Calculated properties

With SCAN+rVV10, we obtain for Gd2AsO2 (I4/mmm) a density of states within about 0.2 eV of the Fermi energy of 0.161 states/eV per atom, a spin polarization near the Fermi level of -7.00 % and a highest spin magnetic moment among all atomic sites of 6.835 Bohr magnetons.
With SCAN+rVV10, we obtain for SrLaN₄ (C2, #5) a density of states within about 0.2 eV of the Fermi energy of 0.498 states/eV per atom.
Calculations on Zn₂Cu (P4/nmm, #129) (-1.2% biaxial strain in the (001) plane) with GGA-PBEsol yield a density of states within about 0.2 eV of the Fermi energy of 0.219 states/eV per atom.
With r2SCAN+SOC, we obtain for NbVB₂ (Pmc2₁, #26) a density of states within about 0.2 eV of the Fermi energy of 0.247 states/eV per atom.
Calculations on 1T-titanium diselenide (P3̄m1, #164) (+1.2% uniaxial strain along [11-20]) with rVV10 yield a density of states within about 0.2 eV of the Fermi energy of 0.337 states/eV per atom, a mean Fermi velocity ⟨v_F⟩ of 3.218 10⁵ m/s, a ΔE vs. the undeformed cell of 0.973 meV/atom and a longitudinal stress in uniaxial tension (+) or compression (−) of 1.172 GPa.
With HSE06, we obtain for C15b MgYNi₄ a density of states within about 0.2 eV of the Fermi energy of 0.451 states/eV per atom.
With HISS, we obtain for WZr3Si3Ge (Pm) a density of states within about 0.2 eV of the Fermi energy of 0.369 states/eV per atom.
Calculations on Ta₇Ir (I4/mmm, #139) with LDA yield a density of states within about 0.2 eV of the Fermi energy of 0.680 states/eV per atom.
With HSE06, we obtain for RhIr₂Al₄ (R3̄m, #166) a density of states within about 0.2 eV of the Fermi energy of 0.360 states/eV per atom.
Calculations on V2In (I4/mmm) (+3% uniaxial strain along [001], other dimensions held) with r²SCAN yield a density of states within about 0.2 eV of the Fermi energy of 0.640 states/eV per atom, a mean Fermi velocity ⟨v_F⟩ of 3.848 10⁵ m/s, a free-carrier plasma energy averaged over all directions of 4.162 eV, a basal-plane Drude plasma energy ħω_p of 4.890 eV, an ω_p ∥ c of 2.033 eV and a ρ × λ (directional average) of 12.50 10⁻¹⁶ Ω m².
Calculations on Sc₃GeS₂ (P3̄m1, #164) with HSE06 yield a density of states within about 0.2 eV of the Fermi energy of 0.276 states/eV per atom.
Calculations on SnGe₃ (R3̄m, #166) with HSE06 yield a density of states within about 0.2 eV of the Fermi energy of 0.024 states/eV per atom.
With r2SCAN+SOC, we obtain for ZrVC (P21/m) (on the lattice of NbVC) a density of states within about 0.2 eV of the Fermi energy of 0.724 states/eV per atom.
Calculations on CuTiP₂ (P4/nmm, #129) with vdW-DF-cx (remark: doubtful: the average over energy may be far from the value at the Fermi level itself, and can even change the other way) yield a density of states within about 0.2 eV of the Fermi energy of 0.367 states/eV per atom.
Calculations on TaNiGe (P6̄m2, #187) with r²SCAN yield a density of states within about 0.2 eV of the Fermi energy of 0.564 states/eV per atom and a mean Fermi velocity ⟨v_F⟩ of 2.469 10⁵ m/s.
Calculations on NaRhF₆ (R3̄, #148) with r2SCAN+D3(BJ)-ATM yield a density of states within about 0.2 eV of the Fermi energy of 0.681 states/eV per atom, a spin polarization near the Fermi level of -100 % and a highest spin magnetic moment among all atomic sites of 1.097 Bohr magnetons.
Calculations on scandium monotelluride (ScTe) (P6₃/mmc, #194) (-0.8% biaxial strain in the (0001) plane) with HSE06 yield a density of states within about 0.2 eV of the Fermi energy of 0.435 states/eV per atom, a ΔE vs. the undeformed cell of 0.873 meV/atom and an avg. in-plane stress (+ = tension) of -0.679 GPa.
With r²SCAN, we obtain for CaRu₂SiP (I4mm, #107) a density of states within about 0.2 eV of the Fermi energy of 0.492 states/eV per atom, a free-carrier plasma energy averaged over all directions of 4.050 eV, a basal-plane Drude plasma energy ħω_p of 3.935 eV, an ω_p ∥ c of 4.269 eV, a ρ × λ (directional average) of 13.91 10⁻¹⁶ Ω m² and a basal-plane ρλ of 15.45 10⁻¹⁶ Ω m².
Calculations on Ti₃Ir₂CoAl₃ (P6̄2m, #189) with GGA-PBEsol yield a density of states within about 0.2 eV of the Fermi energy of 0.520 states/eV per atom, a spin polarization near the Fermi level of 19.63 %, a Hill shear modulus of 76.38 GPa, an E_VRH of 201.2 GPa, a c11 of 298.8 GPa and a c12 of 155.3 GPa.
Calculations on TiNb₂AlC₃ (R3m, #160) with r²SCAN yield a density of states within about 0.2 eV of the Fermi energy of 0.628 states/eV per atom.
Calculations on plutonium trichloride (PuCl₃) (P6₃/m, #176) with GGA-PBEsol (remark: doubtful) yield a density of states within about 0.2 eV of the Fermi energy of 2.174 states/eV per atom and a spin polarization near the Fermi level of 100 %.
Calculations on copper iron selenide (CuFeSe₂) (P4̄m2, #115) with LDA (remark: not the ground state) yield a density of states within about 0.2 eV of the Fermi energy of 1.007 states/eV per atom, a mean Fermi velocity ⟨v_F⟩ of 1.937 10⁵ m/s, a spin polarization near the Fermi level of -33.37 % and a highest spin magnetic moment among all atomic sites of 2.799 Bohr magnetons.
Calculations on BaLa3Pd (Pm-3m) (on the lattice of BaSr3Pd) with mBEEF yield a density of states within about 0.2 eV of the Fermi energy of 2.347 states/eV per atom.
Calculations on In3NAsSb (P3m1) (+0.5% uniaxial strain along [1-100]) with GGA-PBEsol yield a density of states within about 0.2 eV of the Fermi energy of 0.187 states/eV per atom, a ρ × λ (directional average) of 64.94 10⁻¹⁶ Ω m², a ΔE vs. the undeformed cell of 0.041 meV/atom and a longitudinal stress in uniaxial tension (+) or compression (−) of 0.163 GPa.